Calculated properties

r²SCAN+rVV10 predicts that rhombohedral ScSbNi2O6 (space group R3, #146) (remark: not the ground state) has a net magnetization of 0.40 μB/atom. AM05 gives trigonal PdCo4Fe (space group P3m1, #156) a net magnetization of 1.56 μB/atom. LDA+U gives rhombohedral MoVF6 (space group R-3, #148) (+2.25% uniaxial deformation along [11-20]) a net magnetization of 0.62 μB/atom. DFT-PBEsol gives rhombohedral RuSrBa2S6 (space group R-3, #148) (remark: not the ground state) a net magnetization of 0.28 μB/atom. WC gives cubic GaAu2Mn (space group Fm-3m, #225) (+2.4% uniaxial deformation along [110]) a net magnetization of 0.99 μB/atom. DFT-PBEsol predicts that tetragonal Al4FeMn3 (space group P4/mmm, #123) (under biaxial strain of +3% in the (110) plane, other dimensions fixed) has a net magnetization of 0.84 μB/atom. SOGGA predicts that orthorhombic Ni5Mn (space group Cmmm, #65) (strained +3.38% in shear between [100] and [010]) has a net magnetization of 0.98 μB/atom. DFT-PBEsol predicts that rhombohedral Ag4Ru (space group R-3m, #166) has a net magnetization of 0.14 μB/atom. MS-PBEl predicts that tetragonal OsCaO4 (space group I4_1/a, #88) has a net magnetization of 0.00 μB/atom. r²SCAN+rVV10 gives CoIn (space group Pm-3m) a net magnetization of 0.37 μB/atom. r²SCAN+SOC gives gamma′-Ni3Al (space group Pm-3m) a net magnetization of 0.22 μB/atom. Experimentally, it has a saturation moment per atom of 0.0575 μB (L12). DFT-r2SCAN gives trigonal FeCa2O3 (space group P-3m1, #164) a net magnetization of 0.67 μB/atom. DFT-PBEsol gives trigonal Ti3Ta2C2N3 (space group P3m1, #156) a net magnetization of 0.00 μB/atom. DFT (LDA) gives orthorhombic Ga2InCo4Mn (space group Pmmm, #47) a net magnetization of 0.62 μB/atom. WC gives LuMnNO (space group P4/mmm) (remark: not the ground state) a net magnetization of 1.14 μB/atom. PBEsol+SOC predicts that cubic TaGdBa2O6 (space group Fm-3m, #225) (fixed Ba2ScTaO6 cell) has a net magnetization of 0.70 μB/atom.